| Compound | Space group | System | Functional | Remark | Result |
|---|---|---|---|---|---|
| barium lead sulfide Ba$_{2}$PbS$_{3}$ | P$\bar{3}$m1, trigonal | - | PBEsol | - | lowest zone-center optical phonon frequency (negative if imaginary) 37.41 cm-1; κ$_{L}$ perpendicular to c at 300 K 1.214 W m-1 K-1; directionally averaged lattice thermal conductivity at 300 K without isotope scattering 1.135 W m-1 K-1 |
| intermetallic LaPd$_{2}$Cd | R$\bar{3}$m, rhombohedral | - | PET-OMat-S (machine-learned potential) | - | lowest zone-center optical phonon frequency (negative if imaginary) 68.68 cm-1 |
| intermetallic AuNi$_{3}$ | Pm$\bar{3}$m, cubic | - | HISS | - | lowest zone-center optical phonon frequency (negative if imaginary) 149.1 cm-1 |
| Zn$_{6}$HgSe$_{3}$Te$_{4}$ | R3m, rhombohedral | using the Cd$_{6}$HgSe$_{3}$Te$_{4}$ cell parameters | r²SCAN | - | lowest zone-center optical phonon frequency (negative if imaginary) 18.94 cm-1 |
| cobalt nickel sulfide CoNi$_{3}$S$_{4}$ | P$\bar{4}$3m, cubic | - | r²SCAN | - | lowest zone-center optical phonon frequency (negative if imaginary) 116.0 cm-1 |
| aluminum antimonide AlSb | P6$_{3}$/mmc, hexagonal | +1% (0001) biaxial strain | r²SCAN | - | lowest zone-center optical phonon frequency (negative if imaginary) 113.0 cm-1 |
| Ca$_{2}$La$_{2}$Ag$_{2}$SeS$_{5}$ | Cm, monoclinic | - | r²SCAN | - | lowest zone-center optical phonon frequency (negative if imaginary) 26.85 cm-1 |
| vanadium telluride VTe$_{2}$ | P$\bar{3}$m1, trigonal | - | LDA | doubtful | lowest zone-center optical phonon frequency (negative if imaginary) 111.0 cm-1 |
| intermetallic Mg$_{6}$La$_{4}$CuAg | Fmm2, orthorhombic | - | r²SCAN | - | lowest zone-center optical phonon frequency (negative if imaginary) 18.35 cm-1 |
| bismuth thallium fluoride BiTlF$_{6}$ | R$\bar{3}$, rhombohedral | +2.4% equibiaxial strain in (10$\bar{1}$0), other strain components zero | PBEsol | - | lowest zone-center optical phonon frequency (negative if imaginary) 50.10 cm-1; average electronic part of the relative permittivity 3.117; mean long-wavelength refractive index 1.766 |
| magnesium cadmium zinc sulfide MgCdZn$_{2}$S$_{4}$ | I$\bar{4}$2m, tetragonal | uniaxial strain ∥ [110]: +1.5%, transverse dimensions constant | PBEsol | - | lowest zone-center optical phonon frequency (negative if imaginary) 74.90 cm-1; average electronic part of the relative permittivity 5.594; mean long-wavelength refractive index 2.365 |
| CaIn$_{2}$B$_{2}$O$_{7}$ | R32, rhombohedral | pressurized to 2 GPa | PBEsol | - | lowest zone-center optical phonon frequency (negative if imaginary) -112.7 cm-1; average electronic part of the relative permittivity 2.925; mean long-wavelength refractive index 1.710; n$_{e}$ − n$_{o}$ -0.028 |
| Ni$_{2}$MoWGe$_{4}$Si$_{4}$ | C222, orthorhombic | using the Ti$_{2}$MoWGe$_{4}$Si$_{4}$ cell parameters | PBEsol | doubtful: the cells may differ in a second way, such as a distortion that only some of them made, so their differences needn't come from the stated change | lowest zone-center optical phonon frequency (negative if imaginary) -99.95 cm-1 |
| La$_{4}$Pd$_{2}$Zn$_{2}$BC | I4/mmm, tetragonal | uniaxial strain ε = -1.2% along [100] | PET-MAD-S 1.6 (machine-learned potential) | - | lowest zone-center optical phonon frequency (negative if imaginary) 26.10 cm-1 |
| CrCuTe4 | P2/m | on the lattice of CrAuTe4 | r²SCAN | - | lowest zone-center optical phonon frequency (negative if imaginary) 49.36 cm-1 |
| PdAg3Zn4 | P4/mmm | - | HSE06 | - | lowest zone-center optical phonon frequency (negative if imaginary) 60.93 cm-1 |
| V3Mo5 | Im-3m | - | LDA | - | lowest zone-center optical phonon frequency (negative if imaginary) 186.7 cm-1 |
| intermetallic Y$_{3}$Zn$_{2}$Al | P4/mmm, tetragonal | - | GAM | - | lowest zone-center optical phonon frequency (negative if imaginary) 100.4 cm-1 |
| MgCdHg3Se5 | R3m | - | r²SCAN | - | lowest zone-center optical phonon frequency (negative if imaginary) 17.53 cm-1 |
| Cd$_{4}$HgSTe$_{4}$ | R3m, rhombohedral | - | r²SCAN | - | lowest zone-center optical phonon frequency (negative if imaginary) 17.96 cm-1; average lattice thermal conductivity at 300 K 1.545 W m-1 K-1; κ$_{L}$ perpendicular to c at 300 K 1.746 W m-1 K-1; directionally averaged lattice thermal conductivity at 300 K without isotope scattering 1.557 W m-1 K-1 |
| MgVAsO$_{2}$F$_{8}$ | Cm, monoclinic | using the MgNbVO$_{2}$F$_{8}$ cell parameters | PET-OMat-S+D3(BJ) (machine-learned potential) | - | lowest zone-center optical phonon frequency (negative if imaginary) 60.10 cm-1 |
| YAgZn2 | Fm-3m | - | PET-OMat-S (machine-learned potential) | - | lowest zone-center optical phonon frequency (negative if imaginary) 94.21 cm-1 |
| Ca$_{2}$Ti$_{2}$SnSiO$_{10}$ | C2, monoclinic | +0.75% (010) biaxial strain | r²SCAN | - | lowest zone-center optical phonon frequency (negative if imaginary) -155.5 cm-1 |
| HfZrAu8 | P4/m | - | HSE06 | - | lowest zone-center optical phonon frequency (negative if imaginary) 53.37 cm-1 |